At the HSE06+D3 level, BrClLuS₂Sc [Pmm2, No. 25] shows a volume of 26.5 Å³ per atom.

According to optPBE-vdW, rhombohedral sodium azide (starting from the R3̄m structure) has a volume of 14.7 Å³ per atom.